At the r²SCAN50 level, a neutral Si antisite on the Sn site (Si_{Sn}) in SnGe2Si7 [#44] (50-atom cell) shows a calculated largest gap near EF of 2.962 eV and a calculated HOMO-LUMO gap of 2.962 eV.
According to PET-MAD-S 1.6 (machine-learned potential), BaSrPo2 [P4/mmm] has a bulk modulus B0 of 32 GPa.
According to OFR2, a vanadium atom occupying a W lattice site (site 3 of 4) in Ta2W3 [#123] (1 in 24) (remark: doubtful: it includes the strain energy of another functional's geometry) has a substitution energy E_sub of 0.10 eV.
At the PBEsol+DMFT level, CaFe2Al3 [Cmcm] shows a largest lasting magnetic moment of any d shell in the paramagnetic regime of 1.016 μB and a largest instantaneous d-shell magnetic moment of 1.934 μB.
At the hybrid DFT (HSE06) level, a neutral P vacancy (site 2 of 3) in In2PSb [Pm] (24-atom cell) shows a calculated HOMO-LUMO gap of 0.000 eV.
At the GW (G₀W₀@r²SCAN) level, orthorhombic Ba2SiO4 shows a calculated largest gap near EF of 6.909 eV and a calculated HOMO-LUMO gap of 6.909 eV.
According to DFT (PBEsol), LuGaB2O6 [R-3] has a c13 of 112.8 GPa, a c33 of 216.9 GPa, a c44 of 77.21 GPa and a νH of 0.298.
According to DFT (r2SCAN), Pt4I3Br9 [#1] has a me* of 0.55 m0.
At the DFT (PBEsol) level, FePt4Pd4 [#139] shows an average volume per atom of 14.5 Å3/atom.
According to DFT (r2SCAN), Y2Sc2CSn2 [#139] has a formation energy from the elements of -1.00 eV atom⁻¹.
At the DFT (r2SCAN) level, the (110) surface of MoGaO4 [I41md] (9.2 Å film) shows a surface energy of 1.08 J/m2.
At the DFT-LDA level, Cu2CdGeSe2S2 [#42] shows an energy at which optical absorption first reaches 10 per micrometre of 1.298 eV, a reflectance R at λ = 589 nm of 27.46 %, a refractive index n (λ = 589 nm) of 2.868, an optical extinction coefficient at a wavelength of 589 nm of 0.924, a refractive index n (λ = 193 nm) of 2.022 and an optical extinction coefficient at a wavelength of 193 nm of 1.959.
At the DFT (r2SCAN) level, a (100) film of LaRhPdSbAs (about 9 Å thick (on the ordered crystal's own axes), with Ir for the outermost Rh) shows an electron work function of 4.13 eV.
At the hybrid DFT (HSE06) level, Al4GaSb3Se3 [Pmm2] shows a calculated Eg of 1.26 eV.
At the DFT-LDA level, the (110) facet of CuInSn [#216] (4.5 Å film) (remark: doubtful) shows a N(E) within ~0.2 eV of EF of 0.374 states/eV per atom.
At the r²SCAN+SOC level, TiTaW2 [#216] shows a N(E) within ~0.2 eV of EF of 1.104 states/eV per atom and a mean carrier speed at the Fermi energy of 5.072 10⁵ m/s.
According to rVV10+SOC, NbAu2 [I4/mmm] (remark: doubtful) has a N(E) within ~0.2 eV of EF of 0.656 states/eV per atom and a mean carrier speed at the Fermi energy of 6.300 10⁵ m/s.
According to DFT-LDA, the (100) facet of BaIn3Bi [#107] (7.3 Å film) (remark: doubtful: the cells may differ in a second way, such as a distortion that only some of them made, so their differences needn't come from the stated change) has a N(E) within ~0.2 eV of EF of 0.517 states/eV per atom.
According to DFT (r2SCAN), the (100) facet of La2Sc2BiSb [#107] (4.5 Å film) has a surface energy of 1.00 J/m2.
According to hybrid DFT (HSE06), the (010) facet of AgCu3Au4Sn4 [#12] (6.5 Å film) (remark: doubtful: the k-mesh, or the interpolation on it, may be too coarse) has an electron work function of 4.41 eV.
At the PET-OMAD-S (machine-learned potential) level, a Sb atom occupying a Sn lattice site (Sb_{Sn}) (site 1 of 4) in Sn2Si3 [#8] (1 in 12) shows a substitution energy E_sub of 0.46 eV.
At the r²SCAN+rVV10 level, a two-dimensional (2D) nanosheet of InTaOBr4 [#5] (1 layer) shows a CBM depth below vacuum of 5.15 eV.
According to hybrid DFT (HSE06), the (111) facet of TaH2 [#225] (20.8 Å film) (remark: doubtful: it includes the strain energy of another functional's geometry) has a surface energy of 1.02 J/m2.
According to DFT (r2SCAN), a neutral native vanadium interstitial in Ta2NbVO10 [#38] (28-atom cell) (remark: doubtful) has a calculated largest gap near EF of 1.585 eV.